Calculated properties

Crystal & System & Functional & Remark & Result \\
\hline
0.25 ML O(hcp)/Ru(0001)-(2×2) & Cl atom (bonded to Mo, and to Ru of the surface) of intact adsorbed MoOCl4, areal coverage of 0.99 per square nanometer & PBEsol ΔSCF on r2SCAN+rVV10 geometries & not checked against measurements; at best metastable, as a reacted form is lower & Cl 2p3/2 binding energy plus the adsorbate-free surface's work function minus the 2p3/2 binding energy of Cl bonded to Mo in gaseous MoOCl4 -2.47 eV \\
hydroxylated monoclinic ZrO2(-111), with 4.5 bridging OH per nm² & Cl atom (in Cl2HSi; bonded to Si) of reacted SiHCl3 (split into Cl2HSi (on O and Zr) and Cl (on Zr)), coverage 0.75 per nm² & r2SCAN ΔSCF on r2SCAN+rVV10 geometries & not checked against measurements; other products may be lower & Cl 2p3/2 binding energy shift relative to Cl bonded to Si in gas-phase SiHCl3 -3.47 eV; Cl 2p3/2 XPS shift due to initial-state effects, relative to Si-bound Cl in SiHCl3 vapor -2.17 eV; screening contribution to the Cl 2p3/2 binding energy shift with respect to Cl bound to Si in gaseous SiHCl3 -1.30 eV \\